Calculated properties

formula & space group & system & method & remark & energy relative to the unstrained cell [meV/atom] \\
\hline
MnGaAl₃ & Imma, No. 74 & +1.5% biaxial strain in the (001) plane, other dimensions held & DFT-PBEsol & doubtful & 5.457 \\